First-principles data

Formula & Symmetry & System & Method & Remark & Result \\
\hline
bixbyite In2O3 & Ia-3 & P on O's site, charge +3, P relaxed off the site, like an interstitial beside a vacancy, no free-carrier scattering & HSE06 (partly with r2SCAN force constants) + T-matrix and Boltzmann transport & the same calculation in r2SCAN missed its lab check on dopants that give free carriers; the defect's scattering is probably a little low & number density of defects degrading the 300 K lattice thermal conductivity by 10% 9.8e+18 per cm³; number density of defects degrading the 300 K lattice thermal conductivity by 50% 2e+20 per cm³ \\
monoclinic ZrO$_{2}$ & P2$_{1}$/c & H substituting for O (HO), defect of charge -1 on a 3-coordinated O site, orientation average, excluding phonon scattering by free carriers & HSE06 (partly with r2SCAN force constants) + T-matrix and Boltzmann transport & the same calculation in r2SCAN missed its lab check on dopants that give free carriers; the defect's scattering is probably a little low; the change in the bonds probably reaches beyond the atoms calculated; the host's anharmonic force constants fit less well than usual & number density of defects degrading the 300 K lattice thermal conductivity by 10% 6.4e+19 per cm³ \\
4H-SiC & P63mc & K on C's site, 4H polytype, hexagonal (h) C site, charge +1, 2 unpaired electrons, no free-carrier scattering, averaged over directions & PBEsol (partly with r2SCAN force constants) + T-matrix and Boltzmann transport & the same calculation in r2SCAN missed its lab check on dopants that give free carriers; the defect's scattering is probably a little low; leaves out scattering by the defect's spin or reorientation; from a small supercell, whose images affect the defect strongly; sensitive to a small gap between the defect's levels & number density of defects degrading the 300 K lattice thermal conductivity by 10% 2.1e+18 per cm³; number density of defects degrading the 300 K lattice thermal conductivity by 50% 3.8e+19 per cm³ \\
AlSb & F-43m & interstitial Zn, neutral & PBEsol (partly with r2SCAN force constants) + T-matrix and Boltzmann transport & the same calculation in r2SCAN missed its lab check & number density of defects degrading the 300 K lattice thermal conductivity by 10% 6.7e+18 per cm³; number density of defects degrading the 300 K lattice thermal conductivity by 50% 1.1e+20 per cm³ \\
β-Ga$_{2}$O$_{3}$ & - & C in an interstitial position (C$_{\mathrm{i}}$), q = +4, w/o free-carrier scattering, directional avg. & PBEsol (partly with r2SCAN force constants) + T-matrix and Boltzmann transport & the same calculation in r2SCAN missed its lab check on dopants that give free carriers; the defect's scattering is probably a little low; rough, as a distortion around the defect is nearly unstable & number density of defects degrading the 300 K lattice thermal conductivity by 10% 7.1e+18 per cm³; number density of defects degrading the 300 K lattice thermal conductivity by 50% 1.1e+20 per cm³ \\
β-Si3N4 & P63/m & interstitial Zn, neutral, averaged over directions & HSE06 (partly with r2SCAN force constants) + T-matrix and Boltzmann transport & the same calculation in r2SCAN missed its lab check; this method makes the pure crystal's conductivity far too high; a defect's relative effect may be much too large; rough, as an atom is too loosely held to be harmonic & number density of defects degrading the 300 K lattice thermal conductivity by 10% 9.8e+18 per cm³; number density of defects degrading the 300 K lattice thermal conductivity by 50% 1.5e+20 per cm³ \\